r2SCAN meta-GGA run on (100) MgFe₂Mo₂O₈Cl₂ surface (No. 12) finished: surface energy γ = 0.4 J m-2
r2SCAN meta-GGA run on (100) fcc Sr surface finished: surface energy γ = 0.4 J m-2
r2SCAN+rVV10 run on (101) Zn₂Si₂As₃P surface (No. 5) finished: surface energy γ = 1.0 J m-2
r2SCAN meta-GGA run on Ca6ZrO8 (Fm-3m), (100) surface finished: surface energy γ = 0.8 J m-2
r2SCAN meta-GGA run on (101) Ag₂Cu₂O₃ surface (No. 141) (remark: may be polar) finished: surface energy γ = 0.8 J m-2
r2SCAN meta-GGA run on (110) Sc₂TiPt₃ surface (No. 71) finished: surface energy γ = 1.6 J m-2
r2SCAN+U run on (100) Cr₂P₄O₁₃ surface (No. 14) finished: surface energy γ = 0.9 J m-2
r2SCAN+rVV10 run on (102) YSbTe surface (No. 62) finished: surface energy γ = 0.8 J m-2
r2SCAN meta-GGA run on (312̄) Tm₄ZrN₅ surface (No. 12) finished: surface energy γ = 1.4 J m-2
r2SCAN meta-GGA run on (110) CsYHgSe₃ surface (No. 63) finished: surface energy γ = 0.3 J m-2
r2SCAN meta-GGA run on (0001) CsLaS₂ surface (No. 166) finished: surface energy γ = 0.4 J m-2
r2SCAN+rVV10 run on (010) KSbS₂ surface (No. 14) finished: surface energy γ = 0.3 J m-2
r2SCAN+rVV10 run on (112̄0) wurtzite MgTe surface finished: surface energy γ = 0.4 J m-2
r2SCAN meta-GGA run on Tm4NiAl (F-43m), (110) surface, no spin finished: surface energy γ = 1.3 J m-2
r2SCAN meta-GGA run on (145̄0) V₆Mo surface (No. 148) finished: surface energy γ = 2.7 J m-2
r2SCAN meta-GGA run on (010) CaRuO₃ surface (No. 62) finished: surface energy γ = 1.4 J m-2
r2SCAN meta-GGA run on (103) BaPd₂Sb₂ surface (No. 129) finished: surface energy γ = 0.7 J m-2
r2SCAN meta-GGA run on BaLaMgRuO6 (Cm), (211) surface finished: surface energy γ = 1.3 J m-2
r2SCAN+rVV10 run on (211) CsCl-type PbSe surface (remark: perhaps lowered by a distortion) finished: surface energy γ = 0.3 J m-2
r2SCAN meta-GGA run on (103) Li₃Mg₄Ni surface (No. 123) finished: surface energy γ = 0.8 J m-2
r2SCAN meta-GGA run on (310) Fe₇Al surface (No. 229) finished: surface energy γ = 2.5 J m-2
r2SCAN meta-GGA run on (110) Os₂Ge₃ surface (No. 60) (remark: may be polar) finished: surface energy γ = 1.7 J m-2
r2SCAN+rVV10 run on (101) CuGa₂AsTe₂ surface (No. 119) (remark: may be polar) finished: surface energy γ = 0.7 J m-2
r2SCAN meta-GGA run on (101) tau-MnAl surface (No. 123) finished: surface energy γ = 1.6 J m-2